{"compound": "orthorhombic GeSiTi", "space_group": "#43", "method": "r2SCAN meta-GGA", "modulus of rigidity [GPa]": 107, "modulus of elasticity in tension [GPa]": 254}
{"compound": "monoclinic C3Hf2Mo2", "space_group": "#12", "method": "r2SCAN meta-GGA", "magnetic moment [μB/atom]": 0.0}
{"compound": "Fe3Zn4", "space_group": "I4/mmm", "system": "double counting: fixed, bands: r2scan, kelvin: 600", "method": "r2SCAN+DMFT at 600 K with a fixed double counting, paramagnetic", "band gap of the paramagnetic state from DMFT [eV]": 0.0, "largest screened local moment along one axis from paramagnetic DMFT [Bohr magnetons]": 2.03, "maximum root-mean-square z component of the instantaneous local moment in DMFT [Bohr magnetons]": 2.44}
{"compound": "Fe2CoSn", "space_group": "F-43m", "system": "(110) surface", "method": "r2SCAN meta-GGA", "specific surface energy [J m⁻²]": 1.5}
{"compound": "tetragonal AlAsO4", "space_group": "#82", "method": "AFQMC on cohesion (against r2SCAN)", "cohesive energy correction ΔE_coh from AFQMC [eV per atom]": 0.04}
{"compound": "tetragonal MoO6Sr2Zn(112)", "method": "r2SCAN meta-GGA", "specific surface energy [J m⁻²]": 1.0}
{"compound": "tetragonal AgF4Sr", "space_group": "#140", "method": "r2SCAN meta-GGA", "calculated smallest valence-to-conduction band separation at the same k-point [eV]": 1.84}
{"compound": "rhombohedral F6SnZn", "space_group": "#148", "method": "r2SCAN+rVV10", "magnetic moment [μB/atom]": 0.0}